First-principles data

ordered HgS0.25Te0.75 [Cm, no. 8] by r2SCAN+SOC → cell volume per atom 33 Å³/atom
RbF2 [I4/mmm, no. 139] by GGA-PBEsol → cell volume per atom 19 Å³/atom
half-Heusler TiRhSb by GGA-PBEsol → cell volume per atom 19 Å³/atom
Ta2Sn2S7Se [P3m1, no. 156] by rev-vdW-DF2 → cell volume per atom 22 Å³/atom
YHf2N3 [I4/mmm, no. 139] by r²SCAN → cell volume per atom 12 Å³/atom
SrPbSO6 [P312, no. 149] by HISS+SOC → cell volume per atom 13 Å³/atom
Sn3Si2 [I41/amd] by GFN1-xTB (tight binding) → cell volume per atom 28 Å³/atom
MgLaScZrO [Pmmm, no. 47] by SOGGA11 → cell volume per atom 20 Å³/atom